Calculated properties

| Compound | System | Theory | Result |
|---|---|---|---|
| gaseous La(OAc)3 | name: tris(acetato)lanthanum | ωB97X-D3(BJ) | La Hirshfeld charge 0.96 e; Hirshfeld charge on each acetato ligand -0.32 e |
| gaseous La(OEt)3⁻ | doublet, anion of: triethoxolanthanum | ωB97X-D3(BJ) | La Hirshfeld charge 0.28 e; Hirshfeld charge per ethoxo ligand -0.43 e; Hirshfeld ρ_s(La) 0.96; Hirshfeld spin population on each ethoxo ligand 0.01 |